First-principles data

the reaction ScCp2Cl(g) + 5/14 Si3H8(g) → ScSi(s) + 2 CpH(g) + 1/14 SiCl2(g) + 6/7 HCl(g) was studied in optB88-vdW//rev-vdW-DF2 (remark: this method missed its lab check, putting depositions too far uphill), where its electronic reaction energy equals 2.56 eV, its reaction free energy with each gas at 1 bar (200 °C) equals 1.62 eV, its reaction free energy with each gas at 1 bar (300 °C) equals 1.41 eV and its reaction free energy with each gas at 1 bar (400 °C) equals 1.22 eV.